{"compound": "MoOF3", "space_group": "P2_1/c", "method": "HSE06", "calculated band gap [eV]": 3.28}
{"compound": "SrZr(BO3)2", "space_group": "R-3", "method": "r2SCAN+rVV10", "calculated band gap [eV]": 5.27}
{"compound": "Ba2PrGaSe5", "space_group": "Cmc21", "method": "HSE06", "remark": "4f levels left out", "calculated band gap [eV]": 1.76}
{"compound": "enargite-type Cu3PS4", "method": "DD-r2SCANH with spin-orbit coupling", "calculated band gap [eV]": 2.18}